Simulation summary

Q: What does HSE06 give for a neutral hafnium antisite on the palladium site in HfFe4Pd (F-43m) (24-atom supercell)?
A: The DOS near E_F (about ±0.4 eV) is 0.485 states/eV per atom, the spin polarization near E_F is -33.60 %, the total magnetic moment per cell is 39.18 μB and the highest spin magnetic moment among all atomic sites is 2.915 μB.

Q: What does PBEsol give for La3Bi2Te (P-3m1)?
A: The DOS near E_F (about ±0.4 eV) is 0.414 states/eV per atom.

Task: estimate the PBEsol result for silver on the copper site in MgCuIn4 (I4/mcm) (site fraction 1/4) (remark: doubtful).
Answer: DOS near E_F (about ±0.4 eV) 0.305 states/eV per atom

Q: What does PBEsol give for Cd substituting for Ag in Y3Ag3SnSe8 (R-3m) (1 in 6)?
A: The DOS near E_F (about ±0.4 eV) is 0.119 states/eV per atom.

Task: estimate the r²SCAN+SOC result for Zn7Al (P-6m2).
Answer: DOS near E_F (about ±0.4 eV) 0.215 states/eV per atom

Task: estimate the HSE12s result for tin on the gallium site in Ir2ZnGa (Fm-3m) (site fraction 1/8) (remark: doubtful).
Answer: DOS near E_F (about ±0.4 eV) 0.192 states/eV per atom

Q: What does PBEsol give for a neutral Cr vacancy in CrCuAl2 (P4/mmm) (32-atom cell)?
A: The DOS near E_F (about ±0.4 eV) is 0.524 states/eV per atom, the spin polarization near E_F is 6.56 %, the total magnetic moment per cell is 7.925 μB and the highest spin magnetic moment among all atomic sites is 1.483 μB.

Task: estimate the HSEsol result for BaPt2As2 (I4/mmm).
Answer: DOS near E_F (about ±0.4 eV) 0.383 states/eV per atom

Q: What does HISS give for cobalt on the nickel site (4-fold site) in AuNi5Te8 (I-4m2) (site fraction 1/10)?
A: The DOS near E_F (about ±0.4 eV) is 0.427 states/eV per atom.

Task: estimate the HSE06+D3(BJ) result for a neutral Nb-on-Mo antisite (next to 3 S and 3 Se) in Nb2Mo3S7Se3 (Cm) (45-atom cell) (remark: doubtful: the average over energy may be far from the value at the Fermi level itself, and can even change the other way).
Answer: DOS near E_F (about ±0.4 eV) 0.199 states/eV per atom

Task: estimate the PBEsol result for a neutral aluminum antisite on the germanium site in Ta6AlGe (Pm-3) (32-atom supercell).
Answer: DOS near E_F (about ±0.4 eV) 1.089 states/eV per atom

Task: estimate the r²SCAN+D3(BJ) result for Zr2TaNbTe8 (P-3m1).
Answer: DOS near E_F (about ±0.4 eV) 0.463 states/eV per atom

Task: estimate the SCAN+rVV10 result for Hf4NiGe (I422).
Answer: DOS near E_F (about ±0.4 eV) 1.042 states/eV per atom

Q: What does r²SCAN give for lanthanum on the thorium site in Th2Al2C3 (Pnnm) (site fraction 1/8)?
A: The DOS near E_F (about ±0.4 eV) is 0.202 states/eV per atom.

Task: estimate the r²SCAN result for PtCo2CuRuAl5 (Cm).
Answer: DOS near E_F (about ±0.4 eV) 0.577 states/eV per atom and E_mix (ref. PtCo2Cu2Al5 and PtCo2Ru2Al5, both C2/m) -1.757 meV atom⁻¹

Task: estimate the PBEsol result for Sc2IrRu3As4 (C222).
Answer: DOS near E_F (about ±0.4 eV) 0.463 states/eV per atom